According to DD-r2SCAN, Al on Hf's site next to Ta on Hf's site in monoclinic HfO2 (P21/c) (in its lowest form at each charge) (remark: the pair may not be bound; its two charges lie on unlike sites or axes; not checked against measurements) has a (-2/-1) double acceptor level above the valence band of 5.83 eV, a pressure coefficient of the energy separation from the VBM up to the (-1/-2) level of 29 meV/GPa and a pressure coefficient of E_C − ε(-1/-2) of -21 meV/GPa. At the DFT-r2SCAN level, an O atom (bonded to 2 Ga and 1 Zn at 1.83 to 2.00 Å) in amorphous In-Ga-Zn oxide (In:Ga:Zn = 2:1:2) (defect-free, quenched sample 6) (remark: such values missed their lab check; a learned potential made the glass) shows a C_Q(¹⁷O) of 4.75 MHz and an asymmetry η_Q of the quadrupole coupling tensor of 0.39. At the LC-ωPBE-D3(BJ)/SMD//B3LYP-D4 level, the aqueous oxidation of the Ge-Si bond of GeH2-Si on an edge of a ten-atom cage cut from silicon and capped with H, as on a (100) face, with Si elsewhere (a cluster model of SiGe) by peracetic acid (3 further explicit waters, etchant at 1 mol/L, an alternative to the lowest path found, one-step oxidation) (remark: this method missed its lab check; ωB97M-V's barriers for Ge and SiGe are far above those from measured etch rates) shows a Gibbs free energy barrier at 25 °C (largest rise from the reactants or any preceding minimum) of 138.8 kJ mol⁻¹. At the PBEsol + Landauer transport level, Zn substituted for Al at the (211) twin boundary of the θ phase CuAl2 (1.36 solute atoms per nm²) (remark: the same calculation in r2SCAN missed its lab check on pure metals' clean boundaries; may include another fault beside the boundary; may not be converged) shows an added area-specific resistance vs. the undoped boundary of 0.037 fΩ m², an area-specific resistance of 0.904 fΩ m², a mean probability of electron backscattering at the interface of 47.1 % and an areal Landauer conductance of 0.5214 ×10¹⁵ S/m². According to DFT-PBEsol, a single Cr adatom at a close-packed step of Cu(100) has an adatom energy at the step bottom relative to the terrace of -0.556 eV. At the PBEsol on HSE06 geometries level, a N vacancy complexed with a Hf-on-Al substitution in wurtzite aluminum nitride (charge +1, spin 1/2, about Cs symmetry, nucleus: N with 4 Al at 1.87 to 1.90 Å, 3.61 Å from the atom with the most spin, mean of 2 alike) shows an isotropic part of the nitrogen-14 hyperfine tensor of 15.5 MHz, a dipolar hyperfine coupling T of ¹⁴N (A∥ = A_iso + 2T) of 2.84 MHz, a ¹⁴N nuclear quadrupole coupling constant of -0.14 MHz and a net unpaired spin inside the atomic Voronoi polyhedron of 0.061 electrons. At the PBEsol on HSE06 geometries level, an O vacancy complexed with a Nb-on-Zr substitution in monoclinic zirconium dioxide (P2_1/c) (charge -2, spin 1/2, on the O site with 4 Zr at a mean 2.21 Å, about C1 symmetry, nucleus: O with 2 Zr at 1.99 to 2.08 Å and 1 Nb at 2.32 Å, 2.32 Å from the atom with the most spin) shows a ¹⁷O A_iso of -9.49 MHz, an anisotropic ¹⁷O hyperfine coupling constant b (A∥ = a + 2b) of -1.34 MHz, a quadrupolar coupling constant χ of oxygen-17 of -0.79 MHz and a net unpaired spin inside the atomic Voronoi polyhedron of 0.014 electrons. At the DFT-HSE06 level, interstitial Hf (Hf_i) diffusion in anatase titania (I4_1/amd) (path: the lowest for long-range travel, charge +4) (remark: not checked against measurements) shows a lowest principal component of the activation elastic dipole tensor, transition state minus the orientation average of the ground state (positive if the crystal expands) of -13.0 eV, an intermediate principal component of the activation elastic dipole, saddle point minus orientation-averaged ground state (positive if it expands the crystal) of -3.2 eV and a max. principal value of the migration dipole tensor, transition state minus orientational average of the ground state (> 0 for expansion) of 6.0 eV. According to DFT-HSE06, interstitial H near the interface of ZrO2/SiO2 on Si(001) (0.3 Å into the amorphous SiO2 from interface 4, the lower (001) face of Si against SiO2, bonded to 1 O at charge +1, bonded to 1 Si at charge -1) (remark: one site in one model; its depth differs with its charge) has a total spin magnetization in charge state +1 of 0.00 μ_B, a shortest interatomic distance from the H atom to a bonded neighbour, O, charge state +1 of 0.969 Å and an IAO charge on the hydrogen atom (q = +1) of 0.39 e. According to HSE06 on r2SCAN geometries, an O atom (bonded to 1 In and 3 Zn; 2.75 Å from the defect) at an O vacancy (charge 0; the missing O was bonded to 1 Ga and 3 Zn; nearest metals Ga at 1.6 Å, Zn at 1.6 Å, Zn at 2.1 Å, Zn at 2.4 Å and Ga at 3.4 Å) in a-In–Ga–Zn–O with cation ratio In:Ga:Zn = 1:3:6 (remark: such values missed their lab check; a learned potential made the glass) has a C_Q(¹⁷O) of 2.95 MHz. According to DFT-r2SCAN, a Ni-on-Ru substitution in ruthenium monosilicide (RuSi) (Pm-3m) (remark: not checked against measurements) has a dissolution energy of Ni with elemental bulk Ni and Ru as reference states of 1.59 eV. At the DFT-r2SCAN level, a free-standing 0.45 nm diameter [100] nanowire of ditantalum silicide (Ta2Si) (I4/mcm) (6 atoms per repeat, as Ta4Si2, 300 K, current along the wire) (remark: not checked against measurements) shows a ballistic conductance G_b of 2.83 G₀, a Sharvin conductance per unit area of 1.41 ×10¹⁵ S/m², a specific ballistic conductance (G/A) divided by its bulk value of 3.42 and a σ/σ_bulk (same constant τ) of 4.63. According to DFT-r2SCAN, a C vacancy complexed with a S-on-C substitution in 4H-silicon carbide (P6_3mc) (on the hexagonal site of C and the hexagonal site of C, net spin 1 μB at charge +1 and 0 μB at charge 0) (remark: such values missed their lab check) has a relaxation energy in charge state +1, from the equilibrium geometry of charge state 0 of 0.48 eV, a HR factor, q = +1, starting at the q = 0 geometry of 11, an accepting-mode phonon energy ħΩ for charge state +1, along the +1/0 configuration coordinate of 37 meV, a relaxation energy in charge state 0, from the equilibrium geometry of charge state +1 of 0.54 eV, a HR factor, q = 0, starting at the q = +1 geometry of 11 and an accepting-mode phonon energy ħΩ for charge state 0, along the +1/0 configuration coordinate of 42 meV. At the PBE0-D3(BJ) on r2SCAN+rVV10 geometries level, the reaction In-O + HF → In-F + H-O of one molecule with one In-O bond in amorphous-phase InGaZnO4 (at one 2.1 Å bond picked for a low product, with the attacked In bonded to 5 O, and the leaving O to 2 In and 2 Zn at angles of 101°, 119° and 128° to the bond) (remark: the same calculation in r2SCAN+rVV10 missed its lab check on reaction energies; a learned potential made the glass; the search is unsure in glasses with a metal; the molecule falls apart with no barrier; the attacked bond doesn't fully break) shows a net reaction energy E_rxn (reference: molecule in vacuum and empty glass matrix, negative values favorable) of -1.07 eV. According to LDA on r2SCAN+rVV10 geometries, the Mo(110)/wz-Al0.67Sc0.33N(0001)/Mo(110) heterostructure under short-circuit conditions (8 cation planes thick, ordered alloy with zigzag chains of the rarer cation, bcc Mo strained to fit the film, abrupt single-domain model, with 1/3 N removed for each outermost cation at its top interface) (remark: not checked against measurements; such voltages were far off in lab checks, mostly with the wrong sign) has a V_built-in (top-electrode minus bottom-electrode electron barrier, zero electric displacement) of -0.31 V. At the r2SCAN on HSE06 geometries level, substitutional N complexed with substitutional As in cubic diamond (carbon) (charge +1, spin 1/2, about Cs symmetry, nucleus: C with 4 C at 1.53 to 1.55 Å, 2.34 Å from the atom with the most spin) (remark: in a test radical the isotropic part was over 25% off the all-electron value) shows a carbon-13 contact hyperfine coupling of 26.6 MHz and a ¹³C anisotropic hyperfine parameter b (A∥ = a + 2b) of 2.45 MHz. According to DFT-r2SCAN, an O atom (bonded to 3 In and 1 Zn; 3.35 Å from the defect) at interstitial H (charge +1; as a hydroxyl; nearest metals Zn at 2.4 Å, In at 2.6 Å, In at 2.8 Å, In at 2.9 Å and In at 3.0 Å) in a-In-Zn-O (cation ratio In:Zn = 2:1) (remark: not checked against measurements; a learned potential made the glass; the structure isn't a minimum in HSE06; without the cell's charged background, about 0.2 eV higher per unit of positive charge; with the core hole its sign may differ) has an initial-state O 1s core-level binding energy shift relative to the O average in the defect-free film of -0.34 eV and an O 1s binding energy shift in the initial-state approximation, relative to the same atom without the defect of 0.05 eV. According to transition-state theory on HSE06-D3(BJ)//r2SCAN+rVV10, the ligand transfer F* + GeCl4 → Cl* + GeFCl3, which hands Cl to a top Al atom (originally bonded to 4 F and 2 O) on amorphous AlOF (1.39 nm² cell) (remark: r2SCAN+rVV10 missed its lab check on barriers; one site of one small amorphous model; the starting site has a lower form) has a log10 of the reaction rate per free site (s⁻¹) from the gas at 1 Torr and 150 °C of -4.8, a log10 of the reaction rate per free site (s⁻¹) from the gas at 1 Torr and 250 °C of -3.7, a log10 of the reaction rate per free site (s⁻¹) from the gas at 1 Torr and 350 °C of -3.0, a log10 k (k in s⁻¹) at 150 °C, starting from the adsorbed state of -0.3, a log10 k (k in s⁻¹) at 250 °C, starting from the adsorbed state of 2.0 and a log10 k (k in s⁻¹) at 350 °C, starting from the adsorbed state of 3.5. According to r2SCAN+rVV10 on rev-vdW-DF2 geometries, an ordered monolayer of the sulfonic acid C12H26O3S (R-SO3H → RSO3* + H*, R = dodecyl, H* on a surface anion) on clean rutile GeO2(110) (4.2 molecules per nm², 3 per cell) (remark: not checked against measurements; sensitive to the slab's thickness; not every molecule is bonded to the surface) has an energy change per molecule on reaction of the gas with the uncoated surface (negative if energy is released) of -2.99 eV. According to DFT-r2SCAN, a Ga atom (bonded to 4 O at 1.83 to 1.92 Å) (the lower in coupling of 2 such) in a-In-Ga-O (cation ratio In:Ga = 1:1) (defect-free, quenched sample 7) (remark: such values missed their lab check; a learned potential made the glass) has a ⁷¹Ga quadrupole coupling C_Q (eQV_zz/h) of 16.0 MHz and an asymmetry η_Q of the quadrupole coupling tensor of 0.67. According to DFT-r2SCAN, Ru diffusing by the vacancy mechanism in AlMo3 (Pm-3n) (on Mo's site, paired with a vacancy of Mo) has a net atomic charge of Ru from Bader analysis, lowest-energy state of -1.50 e, a local magnetic moment on Ru in the most stable configuration of 0 μ_B, a relaxation volume in the lowest-energy state of -6.4 Å3, a minimum Ru-Mo distance in the ground state of 2.48 Å and a minimum Ru-Al distance in the ground state of 2.70 Å. According to DFT-r2SCAN, an O atom (bonded to 3 In and 1 Ga at 1.97 to 2.20 Å) in a-In-Ga-O (cation ratio In:Ga = 3:1) (defect-free, quenched sample 5) (remark: such values missed their lab check; a learned potential made the glass) has a C_Q(¹⁷O) of 1.53 MHz and an asymmetry η_Q of the quadrupole coupling tensor of 0.61. At the rev-vdW-DF2 level, the band of the skeletal bend at C bonded to O and Ru (mixed with the skeletal bend at Ru bonded to six C and O; the higher in wavenumber of 2 such; one mode per cell) at the reacting site after the step Ru(chd)(CO)3 → Ru(chd)(CO)2* + CO (chd = 1,3-cyclohexadiene) on hydroxylated α-Al2O3(0001), with 15.3 bridging OH per nm² (1.4 nm² cell) (remark: not checked against measurements; the product may have lower forms; less sure, as it couples to atoms that were held) shows a per-cell infrared absorption intensity for light polarized normal to the surface of 0.1 km/mol. At the harmonic transition-state theory on RPBE//rev-vdW-DF2 level, the reaction Ru(tmm)(CO)3* → Ru(tmm)(CO)2* + CO* on Al-terminated RuAl(100) precovered with 6.2 CH3 per nm² (1.61 nm² cell, tmm: trimethylenemethane) (remark: DFT didn't follow the whole path; may be too fast, as any rise to the separated fragments isn't counted; the reactant is unbound in this method, so this means little) shows a log10 k_f(200 °C) in s⁻¹ of -25.1, a log10 k_f(300 °C) in s⁻¹ of -18.9 and a log10 k_f(400 °C) in s⁻¹ of -14.5.